Computed values

β-InSe by vdW-DF3-opt2 => density 5.41 g/cm³, energy above competing phases -16 meV/atom [measured: density 5.55 g/cm³ (hexagonal)]
CsSbTe₃ [P2₁/c, No. 14] by r²SCAN+rVV10 => density 5.31 g/cm³, energy above competing phases 25 meV/atom, cohesive energy 2.73 eV/atom
BiTe₂O₅Br [P4/mmm, No. 123] by r²SCAN+rVV10 => density 7.65 g/cm³, energy above competing phases 132 meV/atom, cohesive energy 3.63 eV/atom
EuO(OH) [P21/m] by r2SCAN => density 6.49 g/cm³, energy above competing phases -27 meV/atom, cohesive energy 4.95 eV/atom
AlYO₃ [R3̄c, No. 167] by r2SCAN => density 5.39 g/cm³, cohesive energy 6.86 eV/atom [measured: AlYO3 (orthorhombic, Pnma): density 5.35 g/cm³ (single crystal, undoped)]
TlRb₃O₃ [P1̄, No. 2] by PBE => density 4.95 g/cm³, cohesive energy 3.01 eV/atom
ordered Hf₀.₇₅Zr₀.₂₅O₂ [Pm, No. 6] by r2SCAN => density 10.49 g/cm³, energy above competing phases 109 meV/atom, cohesive energy 7.64 eV/atom
γ-Ag₃SI by r²SCAN+D4 => density 6.92 g/cm³, energy above competing phases 24 meV/atom [measured: Ag3SI (β, Pm-3m): density 6.86 g/cm³ (single crystal, measured density)]
ZnMg₂P₂ [Cmc2₁, No. 36] by r2SCAN => density 3.24 g/cm³, energy above competing phases 58 meV/atom, cohesive energy 2.93 eV/atom
Cr₃AlO₆ [C2, No. 5] by r²SCAN+U => density 4.92 g/cm³, energy above competing phases 12 meV/atom
ilmenite AgSbO₃ by r2SCAN => density 6.67 g/cm³, energy above competing phases 19 meV/atom, cohesive energy 3.92 eV/atom
Co₅Gd₂B₄ [Fmmm, No. 69] by r2SCAN => density 8.68 g/cm³, energy above competing phases 21 meV/atom, cohesive energy 5.55 eV/atom, states at Fermi level 0.29 per eV per atom
MnMgCl₆ [R3̄, No. 148] by PBE => density 2.70 g/cm³, energy above competing phases 100 meV/atom, cohesive energy 2.91 eV/atom
IrMoTi₈ [P4/m, No. 83] by r2SCAN => density 6.79 g/cm³, energy above competing phases 42 meV/atom, cohesive energy 5.27 eV/atom, states at Fermi level 1.40 per eV per atom
Mg₃PoSe₂ [Imm2, No. 44] by r²SCAN+rVV10 => density 4.19 g/cm³, energy above competing phases 37 meV/atom, cohesive energy 3.41 eV/atom
SrO₂H₂ [Pnma, No. 62] by r²SCAN+rVV10 => density 3.55 g/cm³, energy above competing phases -55 meV/atom, cohesive energy 4.48 eV/atom